At the PBE level, ZnMn2Se4 [Fd-3m] (+1% uniaxial strain along [001]) shows a net magnetic moment of 1.09 μB/atom.
According to RPBE, YV₃O₆ [R3] has a net magnetic moment of 0.60 μB/atom.
According to r2SCAN, SrFeNO₂ [P4/mmm] has a net magnetic moment of 0.54 μB/atom.
At the PBEsol level, BaPbRu2O6 [P4/mmm] (remark: doubtful) shows a net magnetic moment of 0.36 μB/atom.
According to r2SCAN, RhCoAs [Pnma] (under uniaxial strain of +3.6% in the [010] direction) has a net magnetic moment of 0.27 μB/atom.
At the r2SCAN level, Li₃Mn₂FeO₆ [C2/m] shows a net magnetic moment of 0.00 μB/atom.
At the revTPSS level, PtNi [R3̄m] shows a net magnetic moment of 0.52 μB/atom. Experimentally, PtNi (disordered, Fm-3m) has a saturation moment per atom of 0.25 μB (disordered, vibrating sample magnetometer).
According to RPBE, Nb₂WMoO₈ [C2/m] (biaxially strained by +2.4% in the (100) plane) has a net magnetic moment of 0.08 μB/atom.
At the PBEsol level, ReCrO₄ [Immm] shows a net magnetic moment of 0.01 μB/atom.
According to r2SCAN+rVV10, Bi₂RuFeO₆ [C2/m] (at 3 GPa) has a net magnetic moment of 0.60 μB/atom.
At the PBE level, Mn₃Sn [I4/mmm] (ε_biax = +3.6% in the (001) plane, all other strains zero) shows a net magnetic moment of 0.25 μB/atom.
According to WC, CoFe [Cmmm] has a net magnetic moment of 2.15 μB/atom. Measurements on CoFe (CuZn type, Pm-3m) find a saturation moment per atom of 2.35 μB (0 K, ordered state).
At the PBE level, NiAu [C2/m] (biaxially strained by -2% in the (100) plane) shows a net magnetic moment of 0.25 μB/atom.
According to PBE+U, Sr₂MnGaF₉ [P2₁] has a net magnetic moment of 0.39 μB/atom.
At the LDA level, FeCoNi₂ [Fm3̄m] shows a net magnetic moment of 1.33 μB/atom.
At the PBE+U level, NaPtCoF₆ [P4₂nm] shows a net magnetic moment of 0.22 μB/atom.
According to r2SCAN, LiNiZrO4 [Pmc21] has a net magnetic moment of 0.00 μB/atom.
At the PBE+U level, NiFe2MoO6 [R3] shows a net magnetic moment of 0.60 μB/atom.
At the HSEsol level, La2FeAlO6 [R-3] (+1.6% biaxial strain in the (0001) plane) (remark: doubtful: the cells may be in different spin or electronic states, so their differences needn't come from the stated change) shows a net magnetic moment of 0.30 μB/atom.
At the PBE level, CrNBr [Cmmm] (at 6 GPa) shows a net magnetic moment of 0.59 μB/atom.
At the PBE level, Rb₂CrF₆ [Fm3̄m] (biaxially strained by +2% in the (001) plane) shows a net magnetic moment of 0.22 μB/atom.
At the PBEsol level, PtCo₃SnS₂ [R3̄m] (under uniaxial strain of -0.8% in the [0001] direction) shows a net magnetic moment of 0.38 μB/atom.
According to PBE+U, Cs₂LiFeF₆ [P3̄m1] (lattice fixed to that of Rb₂LiFeF₆) has a net magnetic moment of 0.50 μB/atom.
According to PBEsol, Co₄B₃ [C2/c] (under uniaxial strain of +1% in the [001] direction) has a net magnetic moment of 0.16 μB/atom.
According to PBE, ScNi6Al6 [Immm] has a net magnetic moment of 0.00 μB/atom.
At the PBEsol level, ScCo₄Si [P6̄m2] (ε_biax = +2.4% in the (0001) plane, all other strains zero) shows a net magnetic moment of 0.70 μB/atom.
At the PBE level, Mn3FeSb4 [P2/m] shows a net magnetic moment of 1.38 μB/atom.
According to PBE+U, KMnVO4 [Pnma] has a net magnetic moment of 0.00 μB/atom.
According to AM05, gupeiite (Fe₃Si) (lattice fixed to that of Fe₃Ga) has a net magnetic moment of 1.30 μB/atom. Experimentally, unstrained Fe3Si (D0_3 (AlFe3 type), Fm-3m) has a saturation moment per atom of 1.21 μB (6.5 K).
According to rVV10, PVO₄ [Cmmm] has a net magnetic moment of 0.00 μB/atom.
According to PBEsol, LaFeO₃ [Pnma] (biaxially strained by +0.75% in the (010) plane) has a net magnetic moment of 0.58 μB/atom. In experiments on unstrained LaFeO3 (orthorhombic perovskite, Pnma), the saturation moment per atom is 0.0088 μB (single crystal, in a saturating field, weak ferromagnetic moment of canted antiferromagnet, bulk).
At the r2SCAN level, Na₃V₂NiO₆ [P1̄] shows a net magnetic moment of 0.00 μB/atom.